formula & space group & case & method & remark & result & observed \\
\hline
hexagonal PPb$_3$Zr$_5$ & P6$_3$/mcm & - & r²SCAN+SOC & - & average DOS within approximately ±0.4 eV of the Fermi level 0.520 states/eV per atom & - \\
tetragonal Ag$_2$CdGeTe$_4$ & I-4 & neutral Cd antisite on the Ge site ($\mathrm{Cd_{Ge}}$), 32-atom supercell, referenced to the pure elements & hybrid DFT (HSE06) & doubtful: it includes the strain energy of another functional's geometry & formation energy E$_f$ 0.60 eV & - \\
Co$_2$Fe$_3$Mn$_2$ & - & slab model of the (110) surface, thickness ≈ 11 Å, indices referred to the ordered cell, Ni substituted for the outermost Co & DFT (r2SCAN) & doubtful & vacuum work function 4.39 eV & - \\
trigonal InSiTe$_3$ & P-31m & - & rVV10 & - & theoretical HOMO-LUMO gap 0.148 eV & - \\
Mn2CoPd3Ni9 & Cm & - & DFT (PBEsol) & - & volumetric mass density 9.690 g/cm^3; average nearest-neighbor distance 2.471 angstrom; lattice constant a 4.431 angstrom; b-axis lattice constant 7.677 angstrom; c-axis length 10.35 angstrom; lattice angle β of the conventional cell 98.23 ° & - \\
tetragonal BaCrO$_4$ & I4$_1$/amd & (100) surface, 7.8 Å thin film & hybrid DFT (HSE06) & - & theoretical band gap 4.23 eV & bulk BaCrO4 (Pnma): band gap 2.63 eV \\
In5Se6 & C2/m & Cl substituting for Se (site 2 of 2), 16.7% Cl & MVS & - & average DOS within approximately ±0.4 eV of the Fermi level 0.016 states/eV per atom & - \\
orthorhombic Hf$_2$NiSi$_3$ & Fmmm & neutral Ni-site vacancy ($\mathrm{V_{Ni}}$), supercell of 36 atoms & r²SCAN-L & - & average DOS within approximately ±0.4 eV of the Fermi level 0.272 states/eV per atom & - \\
tetragonal Cu$_2$La$_3$Zn & P4/mmm & (110) surface, 10.3 Å thin film & rev-vdW-DF2 & doubtful: it includes the strain energy of another functional's geometry & γ$_{surf}$ 0.93 J m⁻² & - \\
cubic CoGeSi & F-43m & - & PET-OMat-S (machine-learned potential) & - & K$_0$ 147 GPa & - \\
hexagonal Ge$_3$Hf$_5$N & P6$_3$/mcm & neutral Ge-site vacancy ($\mathrm{V_{Ge}}$), 36-atom supercell, referenced to the pure elements & hybrid DFT (HSE06) & doubtful: it includes the strain energy of another functional's geometry & formation energy E$_f$ 3.71 eV & - \\
hexagonal AgAu & P-6m2 & - & r²SCAN+rVV10 & - & average DOS within approximately ±0.2 eV of the Fermi level 0.275 states/eV per atom; average Fermi velocity 13.57 10⁵ m/s & - \\